1. Nb6PdGa (Pm-3, No. 200): SOGGA formation energy from the elements -0.20 eV atom⁻¹
2. CaCu2Zn2B (P4/mmm, No. 123): PET-OMat-S (machine-learned potential) formation energy from the elements -0.04 eV atom⁻¹